CdZn4S4Te in R3m, #160
functional: DFT-PBE
unit cell dimension a: 4.021 angstrom
unit-cell edge length c: 49.55 angstrom
volumetric mass density: 4.523 g/cc
average nearest-neighbor distance ⟨dNN⟩: 2.407 angstrom
closest atom–atom distance: 2.332 angstrom

SnGe2O6 in C2/c, #15, point defect Ga(Sn), on 1 of 4 sublattice sites
functional: DFT (r2SCAN)
unit cell dimension a: 10.04 angstrom
b-axis length: 8.971 angstrom
unit-cell edge length c: 5.595 angstrom
average distance from the dopant site to its 6 nearest neighbors: 1.993 angstrom
atomic volume change ΔΩ/Ω0: -0.861 %

FeSe, 2D slab
functional: DFT (r2SCAN)
remark: doubtful
vacuum work function: 4.53 eV

In3GaPAs3 in R3m, #160, neutral point defect As(Ga), cell size N_atoms = 32
functional: DFT (LDA)
remark: doubtful
total spin magnetic moment of the cell: 0.000 Bohr magnetons

Hf4CN2 in I-4m2, #119, point defect Zr(Hf) (4-fold site), on 1 of 20 sublattice sites
functional: DFT (r2SCAN)
unit cell dimension a: 4.549 angstrom
unit-cell edge length c: 9.196 angstrom
average distance from the dopant site to its 4 nearest neighbors: 2.327 angstrom
atomic volume change ΔΩ/Ω0: 0.267 %

HfZrTiCN2 in Amm2, #38
functional: revTPSS
remark: doubtful: it includes the strain energy of another functional's geometry
energy of mixing ΔE_mix (reference states: HfZr2CN2 and HfTi2CN2, both in space group I4mm): 32.62 meV per atom

MnSnO3 in R32, #155
functional: rigid-ion Morse (force field)
remark: not the ground state
bulk modulus K: 145 GPa
experiment: MnSnO3 (perovskite, Pnma): bulk modulus 196 GPa (high-pressure phase, extrapolated to zero pressure, diamond-anvil powder XRD)

LaCrAsS in P4/nmm, #129, neutral point defect Cr(As), 32-atom supercell, referenced to the pure elements
functional: DFT-PBEsol
formation enthalpy: 3.98 eV